First-principles data

1. Ru(0001) surface with a 1/4 ML p(2×2) oxygen adlayer in hcp hollow sites, surface Ru atom (bonded to O and 9 Ru, and to C and F of the adsorbate; 1.0 Å below the adsorbate-free surface's top heavy atom) beside reacted CF2 (split into CF (on Ru) and F (on Ru)), coverage 0.99 per nm²: r2SCAN+rVV10 (remark: other products may be lower) bond length Ru-O 2.05 Å, shortest bond length Ru-Ru 2.62 Å, longest bond length Ru-Ru 2.86 Å, bond length Ru-C (to the adsorbate) 2.01 Å, bond length Ru-F (to the adsorbate) 2.22 Å